DFT results

We ran r²SCAN on a Zn atom (bonded to 4 O; to 5 O without the defect; 2.67 Å from the defect) at an O vacancy (charge +2; the missing O was bonded to 2 In and 2 Zn; nearest metals In at 2.2 Å, In at 2.4 Å, Zn at 2.7 Å, Zn at 2.9 Å and Zn at 3.1 Å) in a-InGaZnO₄ model prepared by cooling at 270 K/ps (remark: not checked against measurements; a learned potential made the glass; without the cell's charged background, about 0.2 eV higher per unit of positive charge; with the core hole its sign may differ) and found that its initial-state contribution to the Zn 1s binding energy shift from the average over Zn atoms in the defect-free film is -0.09 eV and its initial-state Zn 1s core-level binding energy shift relative to the same atom in the defect-free structure is 0.39 eV.